Simulation summary

Compound & System & Functional & Remark & (+1/-1) charge transition level above the a-InGaZnO₄ VBM [eV] \\
\hline
Al on Ga's site with added F near the interface of amorphous SiO2 on amorphous InGaZnO4 (model 2) & 4.1 Å into the amorphous InGaZnO4 from interface 1 & TASK & one site in one model; one charge is only metastable; the glass itself may hold the carrier; includes a wider rearrangement of the stack; involves a charge at which the stack's own anions bond to each other; the same calculation in HSE06 missed its lab check & -0.09 \\